formula	case	method	remark	thermochemical threshold at 0 K [eV]
gas-phase ion-pair formation e⁻ + AsH2Et → AsHEt⁺ + H⁻ + e⁻	-	PBE0-D3(BJ)//ωB97X-D3(BJ)	not checked against measurements	10.32
O⁻ + FeCl⁺ ion-pair channel of gas-phase FeOCl under electron impact	-	B2GP-PLYP-D3(BJ)//ωB97X-D3(BJ)	not checked against measurements; a ground state's spin is unsure	11.24
the gas-phase dissociative electron attachment e⁻ + Zn(SMe) → Zn + SMe⁻	-	B2GP-PLYP-D3(BJ)//ωB97X-D3(BJ)	not checked against measurements	-0.79
gas-phase dissociative electron attachment e⁻ + Mn(iPr-amd) → Mn + iPr-amd⁻	iPr-amd: N,N'-diisopropylacetamidinato	PBE0-D3(BJ)//ωB97X-D3(BJ)	not checked against measurements	1.14
Cl⁻ + MgBr⁺ ion-pair channel of gas-phase MgClBr under electron impact	-	B2GP-PLYP-D3(BJ)//ωB97X-D3(BJ)	not checked against measurements	8.76
H atom elimination from CHFI upon gas-phase electron capture to leave the CFI⁻ anion	-	PBE0-D3(BJ)//ωB97X-D3(BJ)	not checked against measurements	1.78
NCO⁻ formation from gaseous ScCl2(NCO) by electron-induced ion-pair dissociation, leaving ScCl2⁺	-	ωB97M-V//ωB97X-D3(BJ)	not checked against measurements	8.82
gas-phase dissociative ionization e⁻ + SeMe(iPr) → SeMe⁺ + iPr + 2 e⁻	-	ωB97M-V//ωB97X-D3(BJ)	not checked against measurements	11.31
EI fragmentation SrI + e⁻ → I⁺ + Sr + 2e⁻ in the gas phase	-	B2GP-PLYP-D3(BJ)//ωB97X-D3(BJ)	not checked against measurements; the neutral has a lower form	13.33
the gas-phase dissociative ionization e⁻ + IrO(OH) → IrO + OH⁺ + 2 e⁻	-	r2SCAN-D4//ωB97X-D3(BJ)	not checked against measurements; a ground state's spin is unsure	17.64
dissociative electron ionisation of an isolated MnI(CO) molecule into MnI⁺, neutral CO and 2 outgoing electrons	-	r2SCAN-D4//ωB97X-D3(BJ)	not checked against measurements	8.58
gas-phase dissociative ionization e⁻ + AlH(OtBu) → Al(OtBu)⁺ + H + 2 e⁻	-	CCSD(T)//ωB97X-D3(BJ)	not checked against measurements	9.93
dissociative electron ionisation of an isolated WCl2(OH) molecule into WCl2⁺, neutral OH and 2 outgoing electrons	-	ωB97M-V//ωB97X-D3(BJ)	not checked against measurements	12.89
gas-phase dissociative ionization e⁻ + ZrCl3(NMe2) → ZrCl3 + NMe2⁺ + 2 e⁻	-	B2GP-PLYP-D3(BJ)//ωB97X-D3(BJ)	not checked against measurements; a ground state's spin is unsure; the ion is taken intact, though it has a lower isomer	12.81
process e⁻ + In(OH)3 → In(OH)2⁻ + OH (DEA, gas phase)	-	B2GP-PLYP-D3(BJ)//ωB97X-D3(BJ)	not checked against measurements	1.07
the gas-phase dissociative ionization e⁻ + TeHI → TeI + H⁺ + 2 e⁻	-	r2SCAN-D4//ωB97X-D3(BJ)	not checked against measurements	16.04
ionizing electron collision that splits a free TiS molecule to give S + Ti⁺ + 2e	-	B2GP-PLYP-D3(BJ)//ωB97X-D3(BJ)	not checked against measurements	11.33
gas-phase EI fragmentation CH2ClI + e⁻ → [CHClI]⁺ + H + 2e⁻	-	B2GP-PLYP-D3(BJ)//ωB97X-D3(BJ)	this method's mean absolute error is over its lab check's limit	11.93
the gas-phase dissociative ionization e⁻ + SiOBr → SiBr + O⁺ + 2 e⁻	-	B2GP-PLYP-D3(BJ)//ωB97X-D3(BJ)	not checked against measurements	19.26
gas-phase dissociative ionization e⁻ + YCl2(SMe) → YCl2⁺ + SMe + 2 e⁻	-	B2GP-PLYP-D3(BJ)//ωB97X-D3(BJ)	not checked against measurements	10.35
gas-phase ion-pair formation e⁻ + InMe(iPr) → InMe⁻ + iPr⁺ + e⁻	-	r2SCAN-D4//ωB97X-D3(BJ)	not checked against measurements	7.79
dissociative electron capture by gaseous AlFI to give AlF + I⁻	-	CCSD(T)//ωB97X-D3(BJ)	not checked against measurements	-1.57
gas-phase dissociative electron attachment e⁻ + CuCl(NMe3) → Cu(NMe3) + Cl⁻	-	B2GP-PLYP-D3(BJ)//ωB97X-D3(BJ)	not checked against measurements	1.52
gas-phase electron-impact dissociative ionization SnF2(NH2) + e⁻ → NH2⁺ + SnF2 + 2e⁻	-	B2GP-PLYP-D3(BJ)//ωB97X-D3(BJ)	not checked against measurements	12.05